## ZnO, nitrogen atom occupying an oxygen lattice site paired with a nitrogen atom occupying an oxygen lattice site, charge -1, spin 1/2, about Cs symmetry, nucleus: Zn with 1 N at 1.96 Å and 3 O at 1.98 to 2.00 Å, 1.96 Å from the atom with the most spin
r²SCAN on HSE06 geometries results
quadrupole coupling eQVzz/h of ⁶⁷Zn: -9.05 MHz
net spin on the atom (in its Voronoi cell): 0.036 electrons

## amorphous In-Zn oxide (In:Zn = 1:2), O atom (bonded to 3 In and 1 Zn; 2.80 Å from the defect) at an O vacancy holding one H (charge +1; as H on metal; the missing O was bonded to 4 In; nearest metals In at 1.9 Å, In at 2.2 Å, In at 2.5 Å, Zn at 2.9 Å and In at 2.9 Å)
r2SCAN results
remark: not checked against measurements; a learned potential made the glass; without the cell's charged background, about 0.2 eV higher per unit of positive charge; with the core hole its sign may differ
initial-state O 1s binding-energy shift (relative to its element's mean in the defect-free film): 0.03 eV
initial-state O 1s binding-energy shift (relative to the same atom without the defect): 0.18 eV

## C [Fd-3m], under a constant hydrostatic pressure of 8 GPa, in shear on (111) along [11-2], other stresses relaxed, stress and strain counted from the hydrostatic state
r2SCAN results
distance between the C-C neighbours that the load stretches most (at 33.2% shear strain): 1.682 Å
distance between the C-C neighbours that the load stretches most (at 34.1% shear strain): 1.711 Å

## bare (010) surface of NiSi (space group Pnma, b < a and b < c), N atom (bonded to 2 C and Si, and to Si of the surface) of intact adsorbed SiH2(NMe2)2, coverage 0.89 per nm²
RPBE ΔSCF on r²SCAN+rVV10 geometries results
remark: its lab check passed, but had no case like this; the thin slab distorts; the surface is metastable, as it has a lower form
core-level N 1s binding energy (from the Fermi level, calibrated to one measured line): 399.94 eV

## a C dangling bond (backed by three Si) near the interface of SiO2 on 4H-SiC(11-20), 0.8 Å into the 4H-SiC from interface 2, total charge 0, reaction: C• + H2 → C-H + H
r²SCAN + transition-state theory with a kT/h prefactor results
remark: one path at one site in one model; the same calculation in HSE06 missed its lab check
log10 of the zero-point-corrected forward rate per second (at 125 °C): 2.4
log10 of the zero-point-corrected forward rate per second (at 400 °C): 6.9
log10 of the zero-point-corrected reverse rate per second (at 125 °C): 6.3
log10 of the zero-point-corrected reverse rate per second (at 400 °C): 9.2

## gaseous MoBr2(CO)2⁻, anion of: dibromodicarbonylmolybdenum
ωB97M-V//ωB97X-D3(BJ) results
ground-state spin multiplicity: 2

## gas-phase dissociative electron attachment e⁻ + SiF3(dmp) → SiF2(dmp) + F⁻, dmp: 3-dimethylaminopropyl
PBE0-D3(BJ)//ωB97X-D3(BJ) results
remark: not checked against measurements
thermochemical threshold energy at 0 K: 3.35 eV

## the gas-phase dissociative electron attachment e⁻ + PdF4 → PdF3⁻ + F
B2GP-PLYP-D3(BJ)//ωB97X-D3(BJ) results
remark: not checked against measurements
thermochemical threshold energy at 0 K: -3.06 eV

## reaction TiCpCl3* + H* → TiCl3* + CpH* on Si-terminated TiSi(210) (axes b < c < a)
rev-vdW-DF2 results
remark: the saddle is only one stage's, and another may be higher; a lower path, on which other bonds change too, may exist; a much lower path may exist; DFT didn't follow the whole path
Ti-C distance in the transition state (breaking bond): 2.35 Å
C-H distance in the transition state (forming bond): 1.52 Å
magnitude of the transition state's imaginary frequency (rigid slab): 966 cm-1
net Bader charge on the adsorbate in the transition state: -1.01 e
zero-point correction to the forward barrier: -0.12 eV

## CH3N(CH3)NH(a) → N(CH3)2(a) + NH(a), TiN(100), N/Ti termination
rev-vdW-DF2 results
remark: not checked against measurements
reaction energy (each species adsorbed separately): -0.40 eV

## Tl interstitial in carbon-doped oxide (SiCOH) with CH3:Si = 2:3, mean over cells' lowest sites
r²SCAN+rVV10 on r²SCAN geometries results
remark: not checked against measurements; the glass is a bond-switching model
transition level above valence band (+1/0): 4.72 eV

## Σ83 (119)[1-10] symmetric tilt grain boundary in diamond-cubic Si
r2SCAN results
remark: from thin grains and few k-points, so it can be tenths of an eV off; a lower structure may exist; may depend on the cell's size
highest occupied level relative to the bulk valence band maximum: -0.13 eV
lowest empty level relative to the bulk conduction band minimum: 0.15 eV

## Si2N2O [Cmc21], copper atom occupying a silicon lattice site, charge -2, spin 1/2, about C1 symmetry, nucleus: O with 1 Si at 1.57 Å and 1 Cu at 1.85 Å, 1.85 Å from the atom with the most spin
HSE06 results
net p spin on the atom (in its PAW sphere): 0.042 electrons

## a-InGaZnO4 model prepared by cooling at 270 K/ps, In atom (bonded to 6 O at 2.16 to 2.23 Å), defect-free, quenched sample 1
HSE06 on r²SCAN geometries results
remark: such values missed their lab check, which had only other elements; a learned potential made the glass
quadrupole coupling C_Q of ¹¹⁵In: 167 MHz

## bulk ZnF2 [P42/mnm], etch reaction ZnF2(s) + HCOOH(g) → ZnF(HCOO)(g) + HF(g)
rev-vdW-DF2//r²SCAN+rVV10 results
remark: only r2SCAN+rVV10 has a lab check's verdict
overall reaction energy per atom removed: 2.08 eV

## gallium-doped wurtzite Al0.75Sc0.25N (16.7% of cation sites), stress-free, one quasi-random Al28Sc12Ga8N48 cell
LDA results
static permittivity perpendicular to c (at fixed strain): 9.68
static permittivity along c (at fixed strain): 12.48